Calculations on a surface Si atom (bonded to 4 O, and to C of the adsorbate; 2.9 Å below the adsorbate-free surface's top heavy atom) beside intact adsorbed 1,3-dimethylimidazol-2-ylidene on non-crystalline SiO2 carrying 4.1 fluorine atoms per nm² of surface (0.69 nm⁻² coverage) with HSE06 ΔSCF on r²SCAN+rVV10 geometries (remark: its lab check passed, but had no case like this; one small patch, and a learned potential made the glass; the surface is metastable, as it has a lower form) yield a Si 2p3/2 BE (vs. E_vac of the adsorbate-free surface, one-point calibration to experiment) of 109.00 eV and a Si 2p3/2 BE shift from the substrate signal of -0.57 eV.